Simulation summary

Compound  Space group  Case  Functional  Remark  Result
a-InGaZnO (In:Ga:Zn = 5:1:6)  -  In atom (bonded to 5 O; 2.52 Å from the defect) at interstitial H (charge -1; as a hydroxyl; nearest metals Zn at 2.3 Å, In at 2.5 Å, Ga at 2.8 Å, In at 3.0 Å and Zn at 3.2 Å)  LAK on r²SCAN geometries  such values missed their lab check, which had only other elements; a learned potential made the glass; it may ionize in a larger cell; metals trap two of the electrons, and in HSE06 such forms are almost never as stable as charge +1; includes a lasting rearrangement of the glass; the sign means little, as η is near 1  QCC C_Q for In-115 -229 MHz
BP (F-43m) with Be replacing 1.56% of the B atoms (6.7×10²⁰ cm⁻³)  -  periodic dopants in charge state q = 0, undoped lattice parameters from r2SCAN, w/o SOC  LAK on r²SCAN geometries  not checked against measurements  ratio of free-hole concentration to dopant concentration 1
CH₂C(O)CCHC/Ir(100)  -  -  rev-vdW-DF2  this method missed its lab check  ΔE_form with CH₄, H₂O and H₂ gases as the energy reference 4.74 eV
cleavage of the Si–N bond of the silicon nitride cluster model Si(NH₂)₂F-NHSiH₃ by H₃PO₄ in aqueous solution  -  with 6 extra explicit water molecules and 1 M etchant, via an associative route  PBE0-D3(BJ)/SMD//B3LYP-D4  this method missed its lab check  relative Gibbs energy of intermediate 3 (adduct, 25 °C, separated reactants = 0) -39.1 kJ mol⁻¹; Gibbs free energy of the fourth transition state (H transfer) relative to the separated reactants at 25 °C -46.4 kJ mol⁻¹; Gibbs free energy change from the separated reactants to the fourth intermediate (an adduct) at 25 °C -59.1 kJ mol⁻¹; G(fifth intermediate, adduct) − G(separated reactants) at 25 °C -91.5 kJ mol⁻¹; Gibbs energy ΔG of transition state 6 (silicon–nitrogen bond cleavage) at 25 °C referenced to the reactants at infinite separation -58.8 kJ mol⁻¹; Gibbs energy ΔG of the post-reactive complex relative to the reactants at infinite separation (25 °C) -83.1 kJ mol⁻¹
TaAl3  I4/mmm  D022 structure, in biaxial tension in (100), equal strains in the plane, free along its normal  DFT (r2SCAN)  -  length of the most stretched Ta–Al bond at 0% biaxial strain 2.861 angstrom; length of the most stretched Ta–Al bond at 0.8% biaxial strain 2.884 angstrom; length of the most stretched Ta–Al bond at 2% biaxial strain 2.920 angstrom; length of the most stretched Ta–Al bond at 4% biaxial strain 2.982 angstrom; length of the most stretched Ta–Al bond at 6% biaxial strain 3.046 angstrom; length of the most stretched Ta–Al bond at 8% biaxial strain 3.112 angstrom
polar orthorhombic Hf₀.₅Zr₀.₅O₂(001) thin film (space group Pca2_1) with silicon-terminated CoSi₂(001) top and bottom electrodes shorted together  -  8 cation planes thick, ordered alloy, fluorite-type CoSi2 strained to fit the film, abrupt single-domain model, polarization counted from cubic fluorite, with 1/2 O added and 1/2 H added for each outermost cation at its top interface, polarized away from the top interface  LDA on r²SCAN+rVV10 geometries  not checked against measurements; the electrode is strained by up to 5.1%; an electrode reconstructed; includes any change in the interface's reconstruction  energy of OH addition to the stoichiometric interface with respect to O₂ and H₂ at 0 K, uncorrected -4.95 eV per OH added
electron-impact fragmentation of FeBr(CO)₃ gas into the anion FeBr(CO)₂⁻ and the cation CO⁺  -  -  CCSD(T)//ωB97X-D3(BJ)  not checked against measurements; some of this molecule's thresholds have a large triples correction; a ground state's spin is unsure  thermodynamic threshold (T = 0 K) 12.76 eV
amorphous InZnO_x (In/Zn = 5/1)  -  O atom (bonded to 4 In at 2.05 to 2.32 Å), sample 4, generated by quenching, no defect introduced  LAK on r²SCAN geometries  such values missed their lab check; a learned potential made the glass  nuclear quadrupole coupling constant C_Q of ¹⁷O -2.68 MHz
α-cristobalite SiO₂(101) slab bearing 4.9 single silanols (≡Si-OH) per square nanometer of surface  -  band of the Si-O stretch of OH bonded to Si (mixed with the motion of the slab's own bonds; the lower in wavenumber of 2 such; 3 modes per cell) at the reacting site after the step O-SiMe3* + MoO2Cl2 → O-MoO2Cl* + SiMe3Cl (earlier: SiMe3(NMe2) binds at O-H and loses NMe2 as HNMe2), 1.6 nm² surface cell  DFT-PBEsol  such values missed their lab check in r2SCAN+rVV10; the product may have lower forms  harmonic band position averaged over modes with intensities as weights 912 1/cm
aqueous-phase conversion of [Sc(H₂O)₇]³⁺ to [Sc(C₆H₄O₂)(H₂O)₄]⁺ by uptake of C₆H₄O₂²⁻ and loss of 3 H₂O  -  ligand, in any protonation state: catecholate  ωB97M-V/SMD//B3LYP-D4 with 12 explicit outer waters  this method missed its lab check; the method's mean absolute error on like measurements is 2.5 log units  base-10 logarithm of the binding constant K at 25 °C 21.1; standard reaction Gibbs energy at 25 °C -120.2 kJ mol⁻¹
atomic H adsorbed on Ru(0001) precovered with 1.9 (MeCp) per nm²  -  1.59 nm² cell  optB88-vdW//rev-vdW-DF2  the same calculation in rev-vdW-DF2 missed its lab check on clean surfaces; the clean surface's cell may differ in width  coverage-induced change in adsorption energy from the clean surface (positive if weaker) -0.03 eV
vacancy-containing HfO₂, antipolar o-phase (Pbca), 3.12% of O lattice sites unoccupied without compensation  -  Hf₃₂O₆₂ cell, energetically most favorable orientation of this phase when held to the polar phase's (001) plane at -2% equibiaxial strain  DFT (r2SCAN)  not checked against measurements  shortest cell edge in the pseudocubic setting 4.927 angstrom; second-longest pseudocubic lattice parameter 5.140 angstrom; longest pseudocubic axis 5.232 angstrom
gaseous CFBrI  -  name: bromofluoroiodomethyl radical  binary-encounter-Bethe (BEB) theory on G0W0 levels//ωB97X-D3(BJ)  this method missed its lab check  maximum total EI cross section 12.0 Å²
single gallium adatom on the (111) surface of TiN with a full monolayer of oxygen where the next nitrogen layer would be  -  -  RPBE  the same calculation in r2SCAN+rVV10 missed its lab check on metal adatoms; an idealized termination  E_ad, free-atom reference (negative for exothermic adsorption) -2.222 eV
reaction MoHCp(CO)3* + O* → MoH(cyclo[CCHCHCHCH])(CO)3* + OH* on Mo(110) precovered with 11.4 O per nm²  -  supercell area of 1.75 nm²  r²SCAN+rVV10//rev-vdW-DF2  the same calculation in rev-vdW-DF2 missed its lab check on clean surfaces' barriers; a bond is so stretched that an adsorbate may be little more than its pieces; it may split as it lands; the layer rearranges into a lower form than its reference; the layer has a lower arrangement that the search missed; the barrier may be far too high, as the path may not begin at the reactant's lowest pose; the layer rearranges into a higher form than its reference, and a lower one may exist  activation energy E_a (reference: reactants adsorbed separately) 2.55 eV
α-aluminum(III) oxide  R3̄c  C–Mg complex (C_Al–Mg_Al), ground-state configuration in each charge state  hybrid DFT (HSE06)  the supercell may bias an open shell's anisotropy; not checked against measurements  thermodynamic transition level ε(0/-1) relative to the valence band maximum at a hydrostatic volumetric strain of -1.5% 5.153 eV; thermodynamic transition level ε(0/-1) relative to the valence band maximum at a hydrostatic volumetric strain of +1.5% 5.234 eV; thermodynamic transition level ε(0/-1) relative to the valence band maximum under -2% biaxial strain in the (001) plane 4.979 eV; thermodynamic transition level ε(0/-1) relative to the valence band maximum under +2% biaxial strain in the (001) plane 5.200 eV; thermodynamic transition level (0/-1) relative to the valence band maximum, uniaxial stress along [100] giving -1% strain, energetically preferred orientation 5.147 eV; thermodynamic transition level (0/-1) relative to the valence band maximum, uniaxial stress along [100] giving +1% strain, energetically preferred orientation 5.198 eV